amorphous SiO2 with 4.1 OH per 100 Å² of surface, reaction O-H* + Mn(iPr-amd)2 → O-Mn(iPr-amd)* + HiPr-amd (Mn(iPr-amd)2 = bis(N,N'-diisopropylacetamidinato)manganese) at a full inhibitor layer of (dimethylamino)trimethylsilane (bound by SiMe3(NMe2) + H* → SiC3H9* + C2H7N; 2.8 per nm²), 1.45 nm² surface unit cell | optB88-vdW//r2SCAN+rVV10 (remark: not checked against measurements; one patch of a glass that a learned potential made; the slab has a lower form) | energy of the adsorbed products relative to the separated reactants: 0.77 eV | energy of the separated products relative to the separated reactants: 0.30 eV
a-MoO3 surface (4.1 OH nm⁻²) representing the native oxide of molybdenum, reaction O-[C5H5N]* + MoO2Cl2 → O-MoOCl2(O[C5H5N])* at a full inhibitor layer of pyridine (bound by pyridine → C5H4N* + H*; 2.0 per nm²), less one molecule per cell,, 1.46 nm² surface unit cell | optB88-vdW//r2SCAN+rVV10 (remark: not checked against measurements; one patch of a glass that a learned potential made) | energy of the adsorbed products relative to the separated reactants: 0.05 eV
bare TiC(100), reaction Ru(dmbd)(CO)3 → C9H9O3Ru* + H* (by C-H scission; Ru(dmbd)(CO)3 = tricarbonyl(2,3-dimethylbutadiene)ruthenium), 1.21 nm² cell | RPBE//r2SCAN+rVV10 (remark: not checked against measurements) | ΔE, separated reactants → adsorbed products, annealed surface: 1.58 eV
amorphous HfO2 with 6.7 OH per 100 Å² of surface, reaction O-H* + LaCp3 → O-La(C5H5)2* + CpH (LaCp3 = tris(cyclopentadienyl)lanthanum) at a full inhibitor layer of aniline (bound by aniline + OH* → C6H6N* + H2O; 4.2 per nm²), less one molecule per cell,, 1.19 nm² surface unit cell | rev-vdW-DF2//r2SCAN+rVV10 (remark: not checked against measurements; a surface atom is drawn up, over an unknown barrier; one patch of a glass that a learned potential made) | energy of the adsorbed products relative to the separated reactants: 0.60 eV | energy of the separated products relative to the separated reactants: 0.28 eV
OH-covered wurtzite CoO(0001) (5.7 bridging OH/nm²) as a model for the native oxide on Co, reaction HfCl4 → HfCl4* (between the inhibitors) at a full inhibitor layer of butylphosphonic acid (bound by BuPO3H2 → PC4H10O3* + H*; 2.8 per nm²), 1.40 nm² surface unit cell | r2SCAN+rVV10 (remark: not checked against measurements) | energy of the adsorbed products relative to the separated reactants: -2.17 eV
TiN(100) (clean surface), reaction Ru(tmm)(CO)3 → Ru(tmm)(CO)2* + CO* (Ru(tmm)(CO)3 = tricarbonyl(trimethylenemethane)ruthenium) at a full inhibitor layer of benzaldehyde (bound by benzaldehyde → benzaldehyde*; 2.2 per nm²), less one molecule per cell,, 1.78 nm² surface unit cell | optB88-vdW//r2SCAN+rVV10 (remark: not checked against measurements) | energy of the adsorbed products relative to the separated reactants: -0.79 eV
half-monolayer Cl adsorbed in the fourfold hollows of Cu(100) (c(2×2) overlayer), reaction HfCl4 → HfCl4 (which only trades Cl with the surface, and is left with no bond to it), 1.01 nm² surface unit cell | r2SCAN+rVV10 (remark: not checked against measurements; a product has no bond to the surface, and might desorb) | energy of the adsorbed products relative to the separated reactants: -0.45 eV
Si(110), with one H on each top Si atom, reaction Si-H* + Hf(MeCp)2Me(OMe) → Si-Hf(MeCp)2Me* + MeOH (Hf(MeCp)2Me(OMe) = methoxo(methyl)bis(methylcyclopentadienyl)hafnium), 1.25 nm² cell | r2SCAN+rVV10 (remark: not checked against measurements) | energy of the adsorbed products relative to the separated reactants: 1.42 eV | energy of the separated products relative to the separated reactants: 1.82 eV | overall energy change from isolated reactants to isolated products (with annealing of the surface): 1.39 eV | by-product desorption energy: 0.40 eV